intermetallic BaPdZn2 [R3m], (11-20) surface, 8.8 Å slab by GGA-PBEsol → work function 3.11 eV
Hf6C3N2O [C2/m], (100) surface, 20.5 Å slab by r²SCAN → work function 2.36 eV
vanadium zinc aluminum carbide V4ZnAlC2 [P-6m2], (11-20) surface, 4.3 Å slab by r²SCAN → work function 4.12 eV
intermetallic Ta3Mo5 [I4mm], (100) surface, 11.2 Å slab by r2SCAN+SOC → work function 4.59 eV